Calculated properties

Formula; Symmetry; System; Theory; Average distance between the defect Si atom and 4 neighboring O atoms [Å]
HfZrO4; Pc; Si on Hf's site next to Sr on Hf's site, polar orthorhombic phase, Hf and Zr in alternate (001) planes, charge -2, C1 symmetry; PBEsol at r2SCAN's lattice; 1.690